Simulation summary

Formula	Symmetry	Method	V/N [Å³ per atom]
RaBaHf$_{2}$O$_{6}$	Fm-3m, No. 225	r²SCAN	14.8